DFT results

We ran r²SCAN with semicore states on an O atom (bonded to 1 In, 1 Ga and 2 Zn at 1.97 to 2.25 Å) in In-Ga-Zn oxide (amorphous, 2:1:1 metal atomic ratio) (defect-free, quenched sample 7) (remark: such values missed their lab check; a learned potential made the glass; the sign means little, as η is near 1) and found that its ¹⁷O quadrupolar coupling constant C_Q is -2.35 MHz. We ran scalar-relativistic LDA on the isolated neutral Te–Tl diatomic system (lowest electronic state found, relative to the separate atoms) (remark: not checked against measurements; lacks spin-orbit coupling, which matters here) and found that its interaction energy at a separation of 1.2 Å is 145.6 eV, its interaction energy at a separation of 1.3 Å is 93.77 eV, its interaction energy at a separation of 1.4 Å is 60.56 eV, its interaction energy at a separation of 1.5 Å is 38.95 eV, its interaction energy at a separation of 1.6 Å is 24.67 eV and its interaction energy at a separation of 1.8 Å is 8.706 eV.